Calculated properties

Formula	Symmetry	Method	Result
Bi3NpRb3S8	R-3m	r2SCAN+rVV10	mean Bader charge (Rb) 0.81 e; mean Bader charge (Bi) 1.39 e; mean Bader charge (Np) 2.02 e; mean Bader charge (S) -1.08 e
BCa2ClO3	P2_1/c	r2SCAN shifted to the HSE06 gap	refractive index at 589 nm (at 45° from c) 1.68; refractive index at 589 nm (along b) 1.73; refractive index at 589 nm (at 34° from a) 1.73
bismuth pyrotitanate	Ima2	r2SCAN	volume 13.0 Å³ per atom
GaMg14Sb	Amm2	r2SCAN	reflectance (450 nm) 86 %; reflectance (550 nm) 86 %; reflectance (633 nm) 86 %; reflectance (650 nm) 86 %
Zn3InSb3	R-3	r2SCAN+rVV10	electrons per atom (filled shells, Zn 3d) 10; band centre from the Fermi level (filled shells, Zn 3d) -7.49 eV; electrons per atom (filled shells, In 5s) 1.4; band centre from the Fermi level (filled shells, In 5s) -4.95 eV; electrons per atom (filled shells, In 5p) 1.7; electrons per atom (filled shells, Sb 5s) 1.7
CmFePO	P4/nmm	r2SCAN	mean Bader charge (Cm) 1.97 e; mean Bader charge (Fe) 0.51 e; mean Bader charge (P) -1.16 e; mean Bader charge (O) -1.31 e
Ga2YZn4	Cmmm	r2SCAN	bulk modulus 86 GPa
Al2Ba3	Cmmm	r2SCAN	elastic constant (C44) 11.7 GPa; elastic constant (C55) 15.4 GPa; elastic constant (C66) 5.2 GPa
Ag3(PF6)F2	C222	r2SCAN+rVV10	electron density of states mass 0.80 m_e; effective density of conduction states at 300 K 1.8e+19 per cm³; distance to the next conduction band 2.04 eV; hole mass 9.5 m_e; hole density of states mass 10 m_e; effective density of valence states at 300 K 7.9e+20 per cm³
LuP3Zn3	P6_3/mmc	r2SCAN with spin–orbit coupling	r2SCAN gap with the coupling 0.51 eV
Al2Ca	Imma	r2SCAN	plasma frequency 3.37 eV; rms Fermi velocity 5.69 ×10⁵ m/s; resistivity times mean free path 26.4 ×10⁻¹⁶ Ω m²; lowest plasma frequency 2.51 eV; highest plasma frequency 3.90 eV; resistivity times mean free path along best axis 21.4 ×10⁻¹⁶ Ω m²
Ru4Si2Y	P4_2/mnm	r2SCAN	unscreened plasma energy of free electrons 2.89 eV; lowest plasmon 19.71 eV; sunlight absorbed by an opaque piece 40 %; daylight through a 10 nm film 14 %; width of hyperbolic range 0.00 eV; mean interband ε2 from 800 to 2500 nm 41
As2F12Pd	P-1	r2SCAN+rVV10	bulk modulus 28 GPa
Hf2Ir3Mg2	R-3m	r2SCAN	colour CIELAB (L*) 76; colour CIELAB (a*) -2; colour CIELAB (b*) 12; colour CIELAB (C*) 13
Pd2Sc3Zn7	R-3m	r2SCAN	reflectance (450 nm) 42 %; reflectance (550 nm) 44 %; reflectance (633 nm) 57 %; reflectance (650 nm) 61 %
ordered Ag3In0.25Al0.75	P4/mmm	r2SCAN	electrons per atom (filled shells, Al 3p) 2.6; band centre from the Fermi level (filled shells, Al 3p) -3.49 eV
Fe2Sb3As	Pm	r2SCAN	plasma frequency 2.48 eV; rms Fermi velocity 4.10 ×10⁵ m/s; resistivity times mean free path 36.2 ×10⁻¹⁶ Ω m²; lowest plasma frequency 1.58 eV; highest plasma frequency 3.62 eV; resistivity times mean free path along best axis 18.4 ×10⁻¹⁶ Ω m²
Ca2LaNbO6	R3	r2SCAN	gap slope with pressure 7.2 meV/GPa; calculated gap slope with log volume -0.86 eV; calculated least direct gap slope with log volume -1.29 eV; hydrostatic bulk modulus 119 GPa
Br6HW	P-1	HSE06	calculated least direct gap 1.18 eV
As2Br6Cl3Cs3	P-3m1	r2SCAN+rVV10	electron density of states mass 0.40 m_e; effective density of conduction states at 300 K 6.4e+18 per cm³; distance to the next conduction band 0.69 eV; hole mass 1.1 m_e; hole density of states mass 2.3 m_e; effective density of valence states at 300 K 8.9e+19 per cm³
Au2RhSr8	C2/m	r2SCAN	states at Fermi level with spin-orbit coupling 0.64 per eV per atom
Ce2O9Th3	I-4m2	r2SCAN+U	mean electron effective mass 1.70 electron masses
Ho2Pd2Pb	P4/mbm	r2SCAN	nearest neighbours (Pd–Pd) 2.77 Å; nearest neighbours (Ho–Pd) 2.87 Å; nearest neighbours (Pd–Pb) 3.09 Å
AcB2CoFe	I-4m2	r2SCAN	interband ε2 (0.5 eV) 27; interband ε2 (0.75 eV) 37; interband ε2 (1 eV) 25; interband ε2 (1.25 eV) 19; interband ε2 (1.5 eV) 20; interband ε2 (2 eV) 15